Simulation summary

Task: estimate the PBEsol result for Dy2O2Se (space group P-3m1).
Answer: computed E$_{g}$ 0.00 eV

Task: estimate the PBEsol result for InMnAu2 (space group Fm-3m) (on the lattice of MgMnAu2).
Answer: computed E$_{g}$ 0.00 eV

Q: What does HSE06+D3(BJ) give for Hf2 Se10 Sn2 Zr1 (space group P$\bar{3}$m1, no. 164)?
A: The computed E$_{g}$ is 1.09 eV.

Q: What does HSE06 give for Hg1 Mg6 S2 Te8 Zn3 (space group Cm, no. 8) (under biaxial strain of +2% in the (100) plane, other dimensions fixed)?
A: The computed E$_{g}$ is 1.69 eV.